formula	space group	case	method	remark	result
monoclinic N2 Sr3	C2/m	-	PET-MAD-S 1.6 (machine-learned potential)	-	frequency of the lowest Γ-point optical mode (negative values denote imaginary frequencies) 49.95 1/cm
orthorhombic Ag1 As1 Mg1 O4	Cmcm	-	GGA-PBEsol	-	frequency of the lowest Γ-point optical mode (negative values denote imaginary frequencies) 51.18 1/cm; one-third of the trace of the high-frequency dielectric tensor 4.080; n_∞ (orientational average) 2.020
trigonal C1 Ge4 Sn3	P3m1	uniaxially strained by +1% along [0001]	PET-OMAD-S (machine-learned potential)	-	frequency of the lowest Γ-point optical mode (negative values denote imaginary frequencies) 27.58 1/cm
ZrSi2	Cmcm	-	PET-OMat-S (machine-learned potential)	-	frequency of the lowest Γ-point optical mode (negative values denote imaginary frequencies) 149.0 1/cm
tetragonal As1 Bi1 Rh2 Ti2	P-4m2	-	GGA-PBEsol	-	frequency of the lowest Γ-point optical mode (negative values denote imaginary frequencies) 94.39 1/cm
tetragonal Co1 Zr2	I4/mcm	-	BEEF-vdW	-	frequency of the lowest Γ-point optical mode (negative values denote imaginary frequencies) 83.26 1/cm
monoclinic Cs1 F8 Rb1 Sb2	C2	-	SevenNet-l3i5+D3(BJ) (machine-learned potential)	doubtful: it relaxed to a cell whose proportions differ from the given one's by over 8%	frequency of the lowest Γ-point optical mode (negative values denote imaginary frequencies) 38.57 1/cm
tetragonal Pb1 Se2	I4/mcm	-	N12	-	frequency of the lowest Γ-point optical mode (negative values denote imaginary frequencies) -46.72 1/cm